The (100) facet of BaCaCdAsBi [Cmc2_1, orthorhombic] (6.8 Å slab) was studied in DFT-r2SCAN, where its electron affinity equals 3.2 eV.
Within DFT-HSE06, the (110) facet of HgAg2GeSe2Te2 [Fmm2, orthorhombic] (12.3 Å slab) (remark: doubtful: the cells may differ in a second way, such as a distortion that only some of them made, so their differences needn't come from the stated change) is found to have a calculated smallest direct gap of 1.311 eV.
Within DFT-HSE06, Co2S25 [P1, triclinic] (dopants far apart) (remark: doubtful: it includes the strain energy of another functional's geometry) is found to have an interaction energy of the pair (negative for attraction) of -1.102 eV.
Within DFT-PBEsol, Cd substituting for Ca in CaAl4 [I4/mmm] (1 in 9) is found to have a substitution energy of 2.0 eV.
Within r²SCAN+SOC, a neutral Cu monovacancy in Cu4PdSb [F-43m, cubic] (calculated in a cell of 24 atoms) is found to have a density of states within about 0.4 eV of the Fermi level of 0.415 states/eV per atom.
A neutral Sc monovacancy in ScY2As2 [P4/mbm, tetragonal] (30-atom supercell, referenced to the pure elements) was studied in DFT-HSE06 (remark: doubtful: it includes the strain energy of another functional's geometry), where its formation energy equals 1.8 eV.
Within WC, the (10-10) facet of ZnCu3Ca2 [P6_3/mmc, hexagonal] (13.8 Å slab) (remark: doubtful: it includes the strain energy of another functional's geometry) is found to have a surface energy of 1.0 J/m2.
Within DFT-PBEsol, the (010) surface of La8CuSn2 [P-1] (12.9 Å film) is found to have a mean distance to the nearest neighbour of 3.054 Å, a distance between the film's outermost nuclei of 11.40 Å and a shortest distance between two atoms of 2.793 Å.
Within PET-OMAD-S (machine-learned potential), a Nb substitutional on Zr in Zr2N2Te [P-3m1, trigonal] (1-in-12 replacement) is found to have a substitution energy of 1.9 eV.
GaMo2C MAX phase [P6_3/mmc, hexagonal] was studied in WC, where its density of states within about 0.4 eV of the Fermi level equals 0.595 states/eV per atom.
Within DFT-r2SCAN, In4AsP3S8Se8 [C2, monoclinic] is found to have a mean distance from P to its 4 nearest neighbours of 2.128 Å and a mean distance from As to its 4 nearest neighbours of 2.253 Å.
Within PET-OMat-S (machine-learned potential), AlTaTi2C2 [P-3m1, trigonal] is found to have a bulk modulus of 169 GPa.
The (101) facet of Fe2RuZr3 [P4/mmm, tetragonal] (12.0 Å slab) was studied in HISS (remark: doubtful: it includes the strain energy of another functional's geometry), where its surface energy equals 2.1 J/m2.
Within vdW-DF3-opt2, GaY8Ge3Te4 [R-3m, rhombohedral] is found to have a density of states within about 0.4 eV of the Fermi level of 0.452 states/eV per atom.
A (100)-oriented film of ScLa2Ge2 (~8 Å thick, indexed on the ordered crystal's axes, outermost La replaced by Ce) was studied in r²SCAN+SOC, where its magnetic moment equals 0.4 μB/atom.
Within WC, a (10-10)-oriented film of RuB (approximately 12 Å thick) is found to have a calculated band gap of 0.0 eV.